Computed values

| compound | symmetry | theory | modulus of rigidity [GPa] | Young's modulus [GPa] |
|---|---|---|---|---|
| CdZnTe2 | P-4m2 | r²SCAN+rVV10 | 18 | 48 |
| Pr₇Hg₃ | P6₃mc, no. 186 | r2SCAN | 12 | 34 |